{"compound": "CuIn", "space_group": "C2/m", "system": "Hg substituting for In (next to 6 Cu and 6 In), 1 in 15", "method": "DFT-LDA", "remark": "doubtful: it includes the strain energy of another functional's geometry", "energy of substitution [eV]": -0.50}
{"compound": "SrSiO3", "space_group": "Pm-3m", "system": "Zr substituting for Sr, 1 in 8", "method": "MACE-MPA-0 (machine-learned potential)", "energy of substitution [eV]": 2.04}